Simulation summary

[Ca(C₆H₅O₇)(H₂O)₅]− in water, dodecahedral, singlet, ligand bound by 1 alcohol OH and 2 carboxyl O, protonated at coordinated alcohol O; ligand, in any protonation state: citrate by B3LYP-D4/C-PCM with no outer waters -> shortest bond length from Ca to the ligand's carboxyl O 2.405 Å, longest bond length from Ca to the ligand's carboxyl O 2.422 Å, bond length from Ca to the ligand's alcohol OH 2.419 Å, shortest bond length from Ca to water 2.445 Å, longest bond length from Ca to water 2.537 Å